Computed values

At the GGA-PBEsol level, LuSc2CuO6 (P-1) shows an E_mix (ref. Lu₃CuO₆ and Sc₃CuO₆, both P1̄) of 25.01 meV/atom.